orthorhombic CsNC (No. 38)
functional: LDA
formation energy: -0.2 eV/atom
experiment: CsNC (Pm-3m): formation enthalpy -27 kcal/mol, or -0.39 eV/atom (298 K)

trigonal PdMoTe4 (No. 164), under 0.5 GPa
functional: LDA
density of states within about 0.2 eV of the Fermi level: 0.631 states/eV per atom

rhombohedral ZrVN2 (No. 166)
functional: MACE-MPA-0 (machine-learned potential)
remark: without LO-TO splitting
highest zone-center phonon: 453 cm-1

tetragonal TiWRu2 (No. 123), -4.5% equibiaxial strain in (001), other strain components zero
functional: MACE-MPA-0 (machine-learned potential)
energy relative to the unstrained cell: 129.3 meV/atom
mean in-plane stress, positive in tension: -36.32 GPa